First-principles data

Calculations on chalcopyrite CuGaS2 in I-42d, #122 with r2SCAN meta-GGA yield a lattice constant a of 5.320 Å, a lattice constant c of 10.51 Å, a density of 4.408 g/cm³, a mean distance to the nearest neighbour of 2.294 Å and a shortest distance between two atoms of 2.294 Å. Experiment gives it a = 5.36, c = 10.49 Å (tetragonal) and a density of 4.35 g/cm³ (gallite, calculated from X-ray cell). With DFT (PBEsol), we obtain for Co substituting for Pd (9-fold site) in YPdAl in P31m (1 in 9) a lattice constant a of 7.020 Å, a lattice constant c of 4.026 Å, a mean distance from the doped site to its 9 nearest neighbours of 2.789 Å and a change in volume per atom of -1.274 %. With DFT (PBEsol), we obtain for GdY5 in Pm, #6 a lattice constant a of 3.582 Å, a lattice constant b of 5.624 Å, a lattice constant c of 9.473 Å, a density of 5.332 g/cm³, a mean distance to the nearest neighbour of 3.488 Å and a mean distance from Gd to its 12 nearest neighbours of 3.534 Å. Calculations on Pd2Pt4Ge3 in Amm2, #38 with DFT (PBE) yield a lattice constant a of 3.662 Å, a lattice constant b of 11.53 Å, a lattice constant c of 6.718 Å, a density of 14.18 g/cm³, a mean distance to the nearest neighbour of 2.532 Å and a mean distance from Pd to its 11 nearest neighbours of 2.846 Å. With r2SCAN meta-GGA, we obtain for Hg2ZnSe3 in C2 a lattice constant a of 6.791 Å, a lattice constant b of 4.649 Å, a lattice constant c of 9.788 Å and a β of the conventional cell of 95.60 °. Calculations on SnGeO4 in P21/c with DFT (PBEsol) yield a lattice constant a of 5.475 Å, a lattice constant b of 4.633 Å, a lattice constant c of 5.482 Å, a density of 6.584 g/cm³, a mean distance to the nearest neighbour of 1.922 Å and a β of the conventional cell of 112.1 °. Calculations on SrHfRu4Si4 in C2/m, #12 with DFT (PBEsol) yield a lattice constant a of 10.30 Å, a lattice constant b of 4.127 Å, a lattice constant c of 8.292 Å, a density of 8.048 g/cm³, a mean distance to the nearest neighbour of 2.474 Å and a β of the conventional cell of 113.6 °. With DFT (PBE), we obtain for Sc4AlN5 in C2/m a lattice constant a of 10.40 Å, a lattice constant b of 3.139 Å, a lattice constant c of 7.692 Å, a density of 4.191 g/cm³, a mean distance to the nearest neighbour of 2.190 Å and a mean distance from Al to its 6 nearest neighbours of 2.160 Å. Calculations on TiNiSi in F-43m, #216 with DFT (PBE) yield a lattice constant a of 5.575 Å, a density of 5.162 g/cm³, a mean distance to the nearest neighbour of 2.414 Å and a mean distance from Ni to its 8 nearest neighbours of 2.414 Å. With DFT (PBE), we obtain for Fe on the Ga site in ordered Ga0.5Al0.5As0.5Sb0.5 in Pmm2, #25 (12.5% Fe-doped) a lattice constant a of 4.200 Å, a lattice constant b of 4.227 Å, a lattice constant c of 5.986 Å, a mean distance from the doped site to its 4 nearest neighbours of 2.507 Å and a change in volume per atom of -0.856 %. Calculations on Cu2InAlO4 in R-3m with DFT (PBEsol) yield a lattice constant a of 3.069 Å and a lattice constant c of 34.61 Å. Calculations on F substituting for O (6-fold site) in BaFe2PbO6 in P4/mmm (8.33% F) with DFT (PBEsol) yield a lattice constant a of 3.853 Å, a lattice constant c of 7.944 Å, a mean distance from the doped site to its 2 nearest neighbours of 2.178 Å and a change in volume per atom of 1.323 %. With PBE+D3(BJ), we obtain for Zn on the Ga site in GaS in R-3m, #166 (1 out of 14) a lattice constant a of 3.637 Å, a lattice constant c of 22.63 Å, a mean distance from the doped site to its 4 nearest neighbours of 2.365 Å and a change in volume per atom of -1.007 %. With DFT (PBEsol), we obtain for vanadium on the Mo site in ordered W0.8Mo0.2 in R-3m, #166 (1 out of 7) a lattice constant a of 4.449 Å, a lattice constant c of 13.61 Å, a mean distance from the doped site to its 8 nearest neighbours of 2.707 Å and a change in volume per atom of -0.416 %. Calculations on ordered Sn0.5Ge0.5N in Ima2, #46 with r2SCAN meta-GGA yield a lattice constant a of 5.663 Å, a lattice constant b of 7.734 Å, a lattice constant c of 5.093 Å, a density of 6.532 g/cm³, a mean distance to the nearest neighbour of 1.954 Å and a shortest distance between two atoms of 1.828 Å. Calculations on YScAl4N6 in Cm, #8 with DFT (PBEsol) yield a lattice constant a of 5.707 Å, a lattice constant b of 9.966 Å and a lattice constant c of 5.042 Å. Calculations on Fe on the Ga site in zinc-blende GaAs (1 out of 16) with DFT (PBE) yield a lattice constant a of 5.733 Å, a mean distance from the doped site to its 4 nearest neighbours of 2.402 Å and a change in volume per atom of -0.580 %. Calculations on Ti3TaSi4 in Pmmm with DFT (PBEsol) yield a lattice constant a of 3.564 Å, a lattice constant b of 4.332 Å, a lattice constant c of 7.544 Å, a density of 6.230 g/cm³, a mean distance to the nearest neighbour of 2.587 Å and a mean distance from Ta to its 12 nearest neighbours of 2.766 Å. Calculations on O on the N site (site 2 of 3) in HfZrTiN3 in C2, #5 (1 out of 15) with r2SCAN meta-GGA yield a lattice constant a of 5.466 Å, a lattice constant b of 9.501 Å, a lattice constant c of 3.162 Å, a mean distance from the doped site to its 6 nearest neighbours of 2.336 Å and a change in volume per atom of 0.234 %. Calculations on In5AlP4As2 in Cm, #8 with DFT (PBEsol) yield a lattice constant a of 7.189 Å, a lattice constant b of 12.48 Å and a lattice constant c of 7.184 Å. With DFT (PBEsol), we obtain for zinc-blende ZnS a lattice constant a of 5.359 Å, a density of 4.206 g/cm³, a mean distance to the nearest neighbour of 2.320 Å and a shortest distance between two atoms of 2.320 Å. Experimentally, ZnS (F-43m) has a = 5.404 Å (sphalerite) and a density of 4.087 g/cm³ (cubic, 298 K). Calculations on Li on the Pd site in PdNiSi2 in Pmc2_1, #26 (25% Li-doped) with DFT (PBEsol) yield a lattice constant a of 3.356 Å, a lattice constant b of 5.880 Å, a lattice constant c of 5.308 Å, a mean distance from the doped site to its 10 nearest neighbours of 2.593 Å and a change in volume per atom of -0.613 %. With DFT (PBEsol), we obtain for Cd on the Cu site in Ca2CuGe in Amm2, #38 (25% Cd-doped) a lattice constant a of 4.312 Å, a lattice constant b of 4.410 Å, a lattice constant c of 10.45 Å, a mean distance from the doped site to its 2 nearest neighbours of 2.690 Å and a change in volume per atom of 3.206 %. With r²SCAN+D3(BJ), we obtain for vanadium on the Zr site in ZrSnS4 in P-3m1, #164 (1 out of 4) a lattice constant a of 3.626 Å, a lattice constant c of 11.71 Å, a mean distance from the doped site to its 6 nearest neighbours of 2.432 Å and a change in volume per atom of -2.647 %. With DFT (PBEsol), we obtain for LuTe2 in P4/nmm a lattice constant a of 4.349 Å and a lattice constant c of 8.585 Å. As measured, it has a = 4.222, c = 8.807 Å (Cu2Sb type). With PBE+D3(BJ), we obtain for TiSnS4 in C2/m, #12 a lattice constant a of 12.68 Å, a lattice constant b of 3.523 Å, a lattice constant c of 6.243 Å, a density of 3.990 g/cm³, a mean distance to the nearest neighbour of 2.467 Å and a mean distance from Sn to its 6 nearest neighbours of 2.561 Å. With DFT (PBE), we obtain for Lu2YN3 in Immm, #71 a lattice constant a of 3.401 Å, a lattice constant b of 4.813 Å, a lattice constant c of 10.21 Å, a density of 9.559 g/cm³, a mean distance to the nearest neighbour of 2.386 Å and a shortest distance between two atoms of 2.377 Å. Calculations on As on the Se site (site 2 of 5) in ordered MoSe1.25Te0.75 in P3m1, #156 (1 out of 15) with PBE+D3(BJ) yield a lattice constant a of 3.361 Å, a lattice constant c of 25.90 Å, a mean distance from the doped site to its 3 nearest neighbours of 2.529 Å and a change in volume per atom of -0.762 %. With DFT-LDA, we obtain for ordered In0.5Al0.5As0.25Sb0.75 in R3m, #160 a lattice constant a of 4.367 Å and a lattice constant c of 42.90 Å. Calculations on Sn on the Al site (site 2 of 4) in ordered AlSe0.75S0.25 in P3m1, #156 (1 out of 16) with r²SCAN+D3(BJ) yield a lattice constant a of 3.703 Å, a lattice constant c of 16.29 Å, a mean distance from the doped site to its 4 nearest neighbours of 2.632 Å and a change in volume per atom of 0.366 %. With DFT (PBEsol), we obtain for Ge substituting for Si in ZrPtSi in F-43m (1 in 8) a lattice constant a of 6.075 Å, a mean distance from the doped site to its 4 nearest neighbours of 2.660 Å and a change in volume per atom of 0.363 %. Calculations on Pb on the Ta site (site 3 of 3) in TiTa3NbC5 in R3m, #160 (16.7% Pb-doped) with DFT (PBEsol) yield a lattice constant a of 3.149 Å, a lattice constant c of 39.70 Å, a mean distance from the doped site to its 6 nearest neighbours of 2.654 Å and a change in volume per atom of 5.408 %.